Calculated properties

When InNaK₂I₄ [P2/m, no. 10] is calculated with DFT-PBEsol, the bulk elastic modulus is 15 GPa.

When Gd3GaO6 [R3] is calculated with DFT (r2SCAN), the bulk elastic modulus is 145 GPa.

We ran PET-OMat-S (machine-learned potential) on Al₄CuIr₂Ag [P4mm, no. 99] and found that its bulk elastic modulus is 136 GPa.

We ran DFT-PBEsol on Ta₂K₃SbO₉ [P3̄m1, no. 164] and found that its bulk elastic modulus is 189 GPa.

When Al₈La₃Sr [P3m1, no. 156] is calculated with DFT-PBEsol, the bulk elastic modulus is 65 GPa.

When PbGe₂Si₅ [I4̄2m, no. 121] is calculated with PET-OMAD-S (machine-learned potential), the bulk elastic modulus is 71 GPa.

When LiCaAs [I4/mmm, no. 139] is calculated with DFT-PBEsol, the bulk elastic modulus is 44 GPa.

We ran MACE-MPA-0 (machine-learned potential) on AgPbO₂ [P4/mmm, no. 123] and found that its bulk elastic modulus is 78 GPa.

We ran DFT-PBEsol on BiCd₄Na₂K₂As₃ [I4mm, no. 107] and found that its bulk elastic modulus is 27 GPa.

When YPd2Al [R-3m] is calculated with PET-MAD-S 1.6 (machine-learned potential), the bulk elastic modulus is 97 GPa.

We ran DFT-PBEsol on LaGe2NbO8 [I-4m2] and found that its bulk elastic modulus is 173 GPa.

When Ti₆CSb [R3̄, no. 148] is calculated with hybrid DFT (HSE06), the bulk elastic modulus is 142 GPa.